Computed values

Au/Zr(0001) (single adatom, B step, triangular microfacet); transition-state theory on PBEsol (remark: the same calculation in r2SCAN+rVV10 missed its lab check on barriers; only a scale, as the barrier is under 3 kT); rate per path of hopping on the terrace (250 °C) 1.3e+11 s⁻¹; rate per path of hopping on the terrace (400 °C) 2.2e+11 s⁻¹